Simulation summary

the gas-phase reaction TiI(NMe2)3 → Ti(NMe2)3 + I by a collision-limit estimate on PBE0-D3(BJ) (remark: not checked against measurements) → upper bound on log10(k∞/s⁻¹) at 200 °C -19.9, upper bound on log10(k∞/s⁻¹) at 300 °C -13.4, upper bound on log10(k∞/s⁻¹) at 400 °C -8.9
theta-Al2O3, Va_O-Va_O associate, lowest-energy configuration for each charge state by r²SCAN (remark: its two charges lie on unlike sites or axes; not checked against measurements) → transition level ε(0/1−) measured from the VBM 5.46 eV, pressure coefficient of ε(0/-1) − EV 16 meV/GPa, pressure coefficient of EC − ε(0/-1) 28 meV/GPa
monoclinic HfO2(-111) hydroxylated to 2.3 bridged and 2.3 terminal OH groups/nm², C atom (in C12H15HfO; bonded to 3 H and C; one of 2 alike) of the adsorbed product of the step O-Hf(MeCp)2(OMe)* + H2O → O-Hf(MeCp)2(OH)* + MeOH (earlier: Hf(MeCp)2Me(OMe) binds at O-H and loses Me as CH4), coverage = 0.76/nm2 by HSE06 ΔSCF on r²SCAN+rVV10 geometries (remark: its lab check passed, but had no case like this; the product may have lower forms) → C 1s BE (vs. E_vac of the adsorbate-free surface, one-point calibration to experiment) 290.37 eV
a-InGaZnO4 at a low density of 4.75 g/cm³, O atom (bonded to 1 In and 2 Ga; 2.89 Å from the defect) at interstitial H (charge -1; as H on metal; nearest metals Ga at 1.6 Å, Ga at 2.0 Å, Ga at 2.8 Å, Zn at 3.3 Å and In at 3.4 Å) by r²SCAN (remark: not checked against measurements; a learned potential made the glass; usually not the lowest form at this charge; without the cell's charged background, about 0.2 eV higher per unit of positive charge; with the core hole its sign may differ) → initial-state O 1s core-level binding energy shift relative to the O average in the defect-free film 0.02 eV, O 1s binding energy shift without final-state effects, relative to the same atom in the absence of the defect -0.30 eV